First-principles data

formula	symmetry	case	theory	remark	result
Al-O cleavage by aqueous acetic acid in an Al(OH)2(H2O)-OAl(OH)2(H2O) cluster representing Al2O3	-	3 additional explicit waters, etchant concentration 1 mol/L, via initial coordination of the entering group to the metal	LC-ωPBE-D3(BJ)/SMD//B3LYP-D4	this method missed its lab check; the metal has fewer neighbors than in many solids, so may react far more easily than its film; the metal may hold too few waters; ωB97M-V's barriers on metals are below measured ones; forms with a further bridge, which can be much lower, were left out	maximum Gibbs energy rise from the reactants or any minimum to a later transition state at 25 °C 55.4 kJ mol⁻¹; base-10 logarithm of the per-bond Eyring rate in s⁻¹ at 25 °C and an etchant concentration of 1 mol L⁻¹ 3.1
bare W(110)	-	(cyclopentadienyl)tris(dimethylamido)hafnium adsorbed on a full inhibitor layer of hexanethiol (bound by HexSH → C6H13S* + ½ H2; 6.1 per nm²), 1.48 nm² cell, gas at 10 Pa	transition-state theory on optB88-vdW//r2SCAN+rVV10	not checked against measurements; with estimated vibrations	lg θ_eq for molecular adsorption at 250 °C, with no reactions considered -10.6
gaseous IrBr2	-	name: iridium dibromide	ωB97X-D3(BJ)	-	Hirshfeld atomic charge of Ir 0.21 e; Hirshfeld charge on each Br atom -0.10 e; spin population (Hirshfeld) of the iridium atom 2.36; Hirshfeld spin on each Br 0.32
clean Al(111) surface	-	F atom (in CF; bonded to C) of reacted CF2 (split into CF (on Al) and F (on Al)), adsorption density 0.91 nm⁻²	RPBE ΔSCF on r2SCAN+rVV10 geometries	its lab check passed, but had no case like this; other products may be lower	F 1s core-level binding energy (CLBE, Fermi-level reference, aligned to one measured peak) 685.12 eV
P_Se point defect in suspended monolayer 1T-PtSe2	-	-	hybrid DFT (HSE06)	a hybrid suits the metal reservoir poorly; a lower bound, as the guest's own compounds aren't counted; not checked against measurements	formation energy of the neutral defect under Pt-rich conditions, with P from black P 0.19 eV; formation energy of the neutral defect under Se-rich conditions, with P from black P 0.97 eV
gas-phase reaction CH3CH2OH + cyclo[OSiH2OSiH2OSiH2OSiH2] → CH3CH2OSiH2OSiH2OSiH2OSiH2OH	-	second reactant: a molecular model of a siloxane ring of four Si; surface modeled: silica	ωB97X-D3(BJ)	-	R_H–O (reacting bond in reactant 1) 0.96 Å; Mayer bond order of the reacting H-O bond in the first reactant 0.98; Si–O bond length (reacting bond, second reactant) 1.63 Å; Mayer bond order of the second reactant's reacting silicon–oxygen bond 1.12; Hirshfeld stockholder charge on the Si atom where the second reactant reacts 0.5 e
initially clean Mo(110) after adsorption of 3.6 N atoms per nm²	-	simulation cell with a 0.84 nm² cross-section parallel to the surface	r2SCAN+rVV10	-	mean net atomic charge (Bader) before modification, surface Mo that gains 1 added N neighbors -0.07 e; average Bader charge on surface Mo atoms with 1 added N, after surface modification 0.35 e; avg. Mo-Mo back bond length, surface before modification, intact bonds, surface Mo with 1 added N 2.695 Å; mean Mo–Mo back-bond length after modification, intact back bonds of surface Mo bonded to 1 added N 2.723 Å
amorphous HfO2 with 6.7 OH per nm²	-	reaction O-H* + MoCl5 → O-MoCl4* + HCl at a full inhibitor layer of acetylacetone (enol) (bound by Hacac + OH* → C5H7O2* + H2O; 3.3 per nm²), less one molecule per cell,, 1.19 nm² cell	HSE06-D3(BJ)//r2SCAN+rVV10	not checked against measurements; its electronic state is in doubt; one patch of a glass that a learned potential made	activation barrier from the adsorbed state 0.22 eV
MoP (molybdenum phosphide)	#187	suspended (0001)-oriented film, 1.11 nm in thickness,, 7 atomic layers, Mo-terminated on both sides, ordered N adlayer of 5.5 atoms/nm² on the top surface, T = 300 K, transport along [11-20]	PBEsol + non-self-consistent spin-orbit coupling on rescaled r2SCAN geometries	not checked against measurements	ballistic Landauer conductance per width 6.61 G₀/nm; Sharvin conductance per unit area 0.463 ×10¹⁵ S/m²; conductance per unit cross section relative to bulk in the ballistic limit 0.738; relative conductivity σ/σ_bulk (constant-τ approximation, same τ for both) 0.305; ballistic conductance ratio G/G_clean (same crystallographic direction) 0.687
H interstitial in an W(110)-electroded amorphous HfO2 stack	-	separation of 1.6 Å from the electrode's top atomic plane facing interface 1, areal concentration 8.8×10¹³ cm⁻²	LAK	one site in one model; not checked against measurements	defect formation energy for electrons exchanged with the electrode Fermi level, with respect to H2 molecules -0.72 eV
the gas-phase dissociative ionization e⁻ + SiH3(NiPr2) → SiH3 + NiPr2⁺ (rearranged) + 2 e⁻	-	-	r2SCAN-D4//ωB97X-D3(BJ)	not checked against measurements	thermodynamic threshold energy at 0 K 8.62 eV
rutile TiO2 with 2 Al_Ti and 1 V_O per 24-f.u. cell	-	lowest arrangement found, stress-free, space group Amm2, the ideal rutile cell's axes a ≤ b	DFT (LDA)	not checked against measurements	unit cell parameter a 4.540 Å; cell length b 4.540 Å; lattice parameter c 2.919 Å; volume per f.u. 30.07 Å^3; maximum deviation of the cell angles from 90° 0.6 deg